First-principles data

| formula | space group | case | functional | remark | result |
|---|---|---|---|---|---|
| CaFeO2Cl | C2/m | (100) surface, 18.7 Å film | HSE06 | not the ground state | ionization potential (IP) 6.89 eV |
| MgYCu2 | Fm-3m | Sc substituting for Y, 1 in 8 | r2SCAN+SOC | - | electronic DOS in a window of about ±0.4 eV centered on the Fermi energy 0.621 states/eV per atom |
| Ca2Pd2Ga(010) slab | C2/c, no. 15 | 8.5 Å thin film | PBEsol | - | electronic DOS in a window of about ±0.2 eV centered on the Fermi energy 0.526 states/eV per atom |
| Pd3Au3Ag | P6_3/m, no. 176 | - | PBEsol | without LO-TO splitting | highest optical phonon frequency at Γ 191 cm^-1 |
| AlIn3O6 | Cm, no. 8 | - | PBEsol | - | E_form -1.90 eV atom⁻¹ |
| Hf4CN3(10-10) slab | P-3m1, no. 164 | 13.6 Å thin film | r2SCAN | - | surface energy 2.42 J m⁻² |
| Cs2MoOF5 | I4mm | (100) surface, 6.4 Å film | HSE06 | - | E_vac − E_CBM 2.41 eV |
| YBiV2O8 | I-4m2 | (100) surface, 7.2 Å film | r2SCAN+rVV10 | - | surface energy 0.62 J m⁻² |
| Sr4CaB3PN5 | P4/mmm, no. 123 | dopants close together | LDA | - | electronic DOS in a window of about ±0.4 eV centered on the Fermi energy 0.279 states/eV per atom |
| Rb2Cu2TiS4 | P42/mcm | In substituting for Ti, 1 in 4 | PBEsol | - | calculated gap between the highest occupied and lowest unoccupied levels 0.000 eV |
| TiV2Si6 | C222, no. 21 | Fe-on-vanadium substitution (Fe_V), site fraction 1/8 | PBEsol | - | electronic DOS in a window of about ±0.4 eV centered on the Fermi energy 0.411 states/eV per atom |
| L12 VIr3 | - | Cu-on-vanadium substitution (Cu_V), site fraction 1/8 | r2SCAN | - | electronic DOS in a window of about ±0.4 eV centered on the Fermi energy 0.645 states/eV per atom |
| Ge3Bi2Te6 | Cm, no. 8 | I-on-Te substitution (I_Te) (site 4 of 6), site fraction 1/18 | MACE-MPA-0 (machine-learned potential) | doubtful: it includes the strain energy of another functional's geometry | substitution energy E_sub 0.00 eV |
| Hf2NiGe2 | C2/m, no. 12 | - | HSE06 | - | electronic DOS in a window of about ±0.2 eV centered on the Fermi energy 0.371 states/eV per atom |
| TiTe4 | - | (110) film, about 14 Å thick | vdW-DF2 | - | E_vac − EF 4.64 eV |
| A15 V3Pt | - | Sb-on-Pt substitution (Sb_Pt), site fraction 1/8 | vdW-DF3-opt2 | - | electronic DOS in a window of about ±0.4 eV centered on the Fermi energy 1.155 states/eV per atom |